Task: estimate the PBEsol on HSE06 geometries result for the P–Mg complex (P_Si–Mg_Si) in α-quartz O2Si (charge 0, spin 1/2, about C1 symmetry, nucleus: O with 1 Si at 1.65 Å and 1 Mg at 1.99 Å, with the most spin) (remark: HSE06, which gave the structure, may spread the hole too far).
Answer: isotropic ¹⁷O hyperfine constant A_iso -17.2 MHz, ¹⁷O dipolar hyperfine coupling T (A∥ = a_iso + 2T) -76.5 MHz, ¹⁷O quadrupole coupling constant -7.48 MHz and Voronoi spin population of the atom 0.520 electrons

Task: estimate the DD-PBE0 on HSE06 geometries result for a N substitutional on O in rutile O2Sn [#136] (charge +3, spin 1, about C1 symmetry, nucleus: O with 3 Sn at 2.05 to 2.09 Å, 2.55 Å from the atom with the most spin) (remark: this charge is never the stable one).
Answer: isotropic ¹⁷O hyperfine constant A_iso -8.03 MHz, ¹⁷O dipolar hyperfine coupling T (A∥ = a_iso + 2T) -4.59 MHz, ¹⁷O quadrupole coupling constant 6.52 MHz and Voronoi spin population of the atom 0.050 electrons

Q: What does PBEsol on HSE06 geometries give for C on Al's site next to a vacancy of Al in alpha-Al2O3 [R-3c] (charge 0, spin 1, about C1 symmetry, nucleus: O with 3 Al at 1.87 to 1.94 Å, 5.09 Å from the atom with the most spin) (remark: the ground state is unsure)?
A: The isotropic ¹⁷O hyperfine constant A_iso is -12.3 MHz, the ¹⁷O dipolar hyperfine coupling T (A∥ = a_iso + 2T) is -41.7 MHz, the ¹⁷O quadrupole coupling constant is -7.72 MHz and the Voronoi spin population of the atom is 0.544 electrons.

Task: estimate the r²SCAN on HSE06 geometries result for a P substitutional on O in β-Ga2O3 (charge 0, spin 1/2, on the O site with 3 Ga at a mean 1.91 Å, about Cs symmetry, nucleus: O with 4 Ga at 1.85 to 2.18 Å, 2.89 Å from the atom with the most spin) (remark: this charge is never the stable one; in a test radical the isotropic part was over 25% off the all-electron value).
Answer: isotropic ¹⁷O hyperfine constant A_iso -15.4 MHz and ¹⁷O dipolar hyperfine coupling T (A∥ = a_iso + 2T) -3.99 MHz

Q: What does HSE06 give for a titanium–oxygen divacancy (Va_Ti–Va_O) in anatase O2Ti (charge -1, spin 1/2, about Cs symmetry, nucleus: O with 2 Ti at 1.98 Å, with the most spin) (remark: this charge is never the stable one)?
A: The isotropic ¹⁷O hyperfine constant A_iso is -46.1 MHz, the ¹⁷O dipolar hyperfine coupling T (A∥ = a_iso + 2T) is -129 MHz, the ¹⁷O quadrupole coupling constant is -15.0 MHz, the asymmetry parameter of the electric-field-gradient (EFG) tensor is 0.34, the Voronoi spin population of the atom is 0.893 electrons and the site-projected net spin of s character (PAW sphere) is 0.012 electrons.

Q: What does r²SCAN on HSE06 geometries give for B on Si's site next to a vacancy of O in Si2N2O [Cmc21] (charge 0, spin 1/2, about C1 symmetry, nucleus: O with 2 Si at 1.62 Å, 3.71 Å from the atom with the most spin) (remark: in a test radical the isotropic part was over 25% off the all-electron value)?
A: The isotropic ¹⁷O hyperfine constant A_iso is -5.20 MHz and the ¹⁷O dipolar hyperfine coupling T (A∥ = a_iso + 2T) is -0.41 MHz.

Q: What does DD-PBE0 on HSE06 geometries give for an Al substitutional on Ti in tetragonal O3SrTi [#140] (charge +1, spin 1, about C1 symmetry, nucleus: O with 1 Al at 1.89 Å, 1 Ti at 1.95 Å and 3 Sr at 2.77 to 2.82 Å, 2.61 Å from the atom with the most spin) (remark: some of the distortion may be the host's own)?
A: The isotropic ¹⁷O hyperfine constant A_iso is -9.21 MHz, the ¹⁷O dipolar hyperfine coupling T (A∥ = a_iso + 2T) is 6.43 MHz, the ¹⁷O quadrupole coupling constant is -1.10 MHz and the Voronoi spin population of the atom is 0.150 electrons.

Task: estimate the HSE06 result for a vacancy of Mg in MgO [Fm-3m] (charge -1, spin 1/2, about C4v symmetry, nucleus: O with 5 Mg at 2.14 to 2.22 Å, with the most spin) (remark: HSE06, which gave the structure, may spread the hole too far).
Answer: isotropic ¹⁷O hyperfine constant A_iso -47.4 MHz, ¹⁷O dipolar hyperfine coupling T (A∥ = a_iso + 2T) -114 MHz, ¹⁷O quadrupole coupling constant -14.3 MHz, asymmetry parameter of the electric-field-gradient (EFG) tensor 0.00, Voronoi spin population of the atom 0.766 electrons and site-projected net spin of s character (PAW sphere) 0.012 electrons

Task: estimate the HSE06 result for a Zr substitutional on Hf in monoclinic HfO2 [#14] (charge -1, spin 1/2, about C1 symmetry, nucleus: O with 3 Hf at 2.12 to 2.24 Å and 1 Zr at 2.25 Å, 2.25 Å from the atom with the most spin).
Answer: isotropic ¹⁷O hyperfine constant A_iso 0.61 MHz, ¹⁷O dipolar hyperfine coupling T (A∥ = a_iso + 2T) -5.84 MHz, Voronoi spin population of the atom 0.072 electrons and Np↑ − Np↓ in the atom's PAW sphere 0.014 electrons

Q: What does r²SCAN on HSE06 geometries give for the Zn–Zn complex (Zn_Ga–Zn_Ga) in GaInO4Zn [#10] (Ga and Zn ordered in rows, charge -1, spin 1/2, about Cs symmetry, nucleus: O with 1 Ga at 1.88 Å and 2 Zn at 1.94 to 1.97 Å, 2.81 Å from the atom with the most spin, mean of 2 alike) (remark: in a test radical the isotropic part was over 25% off the all-electron value)?
A: The isotropic ¹⁷O hyperfine constant A_iso is -3.32 MHz and the ¹⁷O dipolar hyperfine coupling T (A∥ = a_iso + 2T) is -6.79 MHz.

Q: What does r²SCAN on HSE06 geometries give for a N substitutional on O in OZn (charge 0, spin 1/2, about Cs symmetry, nucleus: O with 4 Zn at 1.98 to 1.99 Å, 3.14 Å from the atom with the most spin) (remark: its structure isn't quite that of the measured centre; in a test radical the isotropic part was over 25% off the all-electron value)?
A: The isotropic ¹⁷O hyperfine constant A_iso is -12.3 MHz and the ¹⁷O dipolar hyperfine coupling T (A∥ = a_iso + 2T) is -8.97 MHz.

Q: What does HSE06 give for a N substitutional on O in HfO4Si [#141] (charge 0, spin 1/2, about Cs symmetry, nucleus: O with 1 Si at 1.63 Å and 2 Hf at 2.11 to 2.26 Å, 3.04 Å from the atom with the most spin, mean of 2 alike)?
A: The isotropic ¹⁷O hyperfine constant A_iso is -1.87 MHz, the ¹⁷O dipolar hyperfine coupling T (A∥ = a_iso + 2T) is -1.57 MHz, the ¹⁷O quadrupole coupling constant is -2.76 MHz, the asymmetry parameter of the electric-field-gradient (EFG) tensor is 0.84, the Voronoi spin population of the atom is 0.009 electrons and the Np↑ − Np↓ in the atom's PAW sphere is 0.007 electrons.

Q: What does r²SCAN on HSE06 geometries give for Fe on Zr's site in monoclinic ZrO2 [P21/c] (charge +2, spin 3, about C1 symmetry, nucleus: O with 1 Fe at 2.21 Å and 2 Zr at 2.25 to 2.30 Å, 2.21 Å from the atom with the most spin) (remark: in a test radical the isotropic part was over 25% off the all-electron value)?
A: The isotropic ¹⁷O hyperfine constant A_iso is -25.6 MHz and the ¹⁷O dipolar hyperfine coupling T (A∥ = a_iso + 2T) is -18.4 MHz.

Q: What does DD-PBE0 on HSE06 geometries give for Si on Hf's site in HfZrO4 [Pc] (polar orthorhombic phase, Hf and Zr in alternate (001) planes, charge -1, spin 1/2, about C1 symmetry, nucleus: O with 2 Zr at 2.06 to 2.14 Å and 1 Hf at 2.09 Å, 2.8 Å from the atom with the most spin)?
A: The isotropic ¹⁷O hyperfine constant A_iso is -24.6 MHz, the ¹⁷O dipolar hyperfine coupling T (A∥ = a_iso + 2T) is -3.51 MHz, the ¹⁷O quadrupole coupling constant is 1.41 MHz and the Voronoi spin population of the atom is 0.041 electrons.